First-principles data

1. Cu₆AgNi (Pm, #6), neutral Cu vacancy (VCu) (next to 4 Ag, 6 Cu and 2 Ni), 32-atom supercell: r2SCAN+rVV10 mean density of states in a window of roughly ±0.4 eV centred on EF 0.447 states/eV per atom
2. auricupride (Cu₃Au), Ag at the Cu position (AgCu), 1 in every 24 substituted: PET-OMat-S (machine-learned potential) substitutional energy 0.3 eV
3. NaLiSn2Br6 (R3), neutral Br vacancy (site 2 of 2), 30-atom cell: mBEEF net spin magnetisation per cell 1 Bohr magnetons, maximum atom-resolved spin moment 0.323 Bohr magnetons
4. cubic barium silicide, neutral interstitial K (Kᵢ), 24-atom simulation cell, Si-rich chemical potentials: PBEsol E_f 4.4 eV
5. Ti3Ni4 (R-3), Pt substituting for Ni (8-fold site), 1 in 16: SOGGA11 mean density of states in a window of roughly ±0.4 eV centred on EF 0.904 states/eV per atom
6. Pd₃BaO₄ (Pm-3n, #223): r2SCAN cell volume per atom 13 A^3/atom
7. NiCo₃ (P-6m2, #187): PBEsol a 2.454 angstrom, length of lattice vector c 7.939 angstrom
8. Sn3Ge3Si (P1), neutral Si vacancy (site 1 of 2), 42-atom cell: r2SCAN mean density of states in a window of roughly ±0.4 eV centred on EF 0.145 states/eV per atom